Simulation summary

crystal; symmetry; system; functional; remark; result
Mn2GaAl; Pmmm; spins ferromagnetic; RPBE; -; "average DOS within approximately ±0.4 eV of the Fermi level 0.557 states/eV per atom; spin polarization ratio near the Fermi energy -38.23 %; largest on-site spin moment 2.584 Bohr magnetons"
Na2PtO3; Fddd; -3% biaxial strain in the (001) plane, other dimensions held; DFT-PBE; -; "mean nearest-neighbour distance 2.126 Å; distance from oxygen to the closest atom in its first coordination shell 2.054 Å; distance from O to its farthest first-shell neighbor 2.352 Å"
BaCaCr2O6; #123; -1% isotropic strain within the (001) plane; DFT-PBEsol; not the ground state; volume per atom 11 Å3/atom
LaLuAl2O6; #121; -; DFT (r2SCAN); -; formation enthalpy -3.6 eV/atom
EuMn2CSi; Cmcm; -; PBE+U; -; magnetization M 0.8 Bohr magnetons per atom
MnFeNi6; #123; -1.2% isotropic strain within the (001) plane; DFT-PBEsol; -; out-of-plane strain ε_⊥ for the (001) orientation 1.305 %
AuInO2; #194; -; DFT-PBEsol; -; volume per atom 15 Å3/atom
Co3Ge2Se2; #166; +1.2% strain applied along the [0001] axis; DFT-PBEsol; -; "average DOS within approximately ±0.2 eV of the Fermi level 0.667 states/eV per atom; E_strained − E_unstrained 1.083 meV/atom; uniaxial tensile stress (negative in compression) 1.967 GPa"
1T-TiSe2; P-3m1; -0.8% biaxial strain in the (0001) plane; DFT-PBEsol; -; "average DOS within approximately ±0.2 eV of the Fermi level 0.318 states/eV per atom; ⟨v_F⟩ 4.093 10⁵ m/s"
TiTaNbCo9; #38; -; DFT (r2SCAN); doubtful; magnetization M 0.5 Bohr magnetons per atom
HgP4; P21/c; -; DFT (r2SCAN); -; "harmonic average of the effective mass of holes over crystal directions 0.314 m₀; G_Hill 21.93 GPa; Hill-averaged Young's modulus 56.50 GPa; Poisson's ratio (Hill) 0.288; polycrystalline P-wave velocity 3.855 km s⁻¹"
TiMo3S4Se4; #25; +2% isotropic strain within the (010) plane; rev-vdW-DF2; -; calculated E_g 0.0 eV